{"formula": "beta-NaFeO2-type cadmium germanium nitride (010) surface", "case": "10.3 Å film", "xc": "PET-OMat-S (machine-learned potential)", "γ_surf [J m⁻²]": 1.32}
{"formula": "FeSi-type PdGa (001) surface", "case": "14.6 Å film", "xc": "HSE06", "remark": "doubtful: it includes the strain energy of another functional's geometry", "γ_surf [J m⁻²]": 1.16}
{"formula": "Ta3Mo", "sg": "P4/nmm", "case": "(100) surface, 9.7 Å film", "xc": "PBEsol", "γ_surf [J m⁻²]": 3.27}
{"formula": "ordered Mg0.75Zn0.25O (100) surface", "sg": "#44", "case": "3.5 Å film", "xc": "HSE06", "γ_surf [J m⁻²]": 1.16}
{"formula": "OsBiSe (100) surface", "sg": "#14", "case": "12.0 Å film", "xc": "HISS", "γ_surf [J m⁻²]": 1.24}
{"formula": "MnFe2CoPt2", "sg": "P4mm", "case": "(110) surface, 5.6 Å film", "xc": "PBEsol", "γ_surf [J m⁻²]": 2.60}
{"formula": "ScSe2", "sg": "C2/m", "case": "(001) surface, 15.7 Å film", "xc": "PET-OMat-S (machine-learned potential)", "γ_surf [J m⁻²]": 0.27}
{"formula": "Ag2SnTe3 (110) surface", "sg": "#36", "case": "6.7 Å film", "xc": "r2SCAN", "γ_surf [J m⁻²]": 0.25}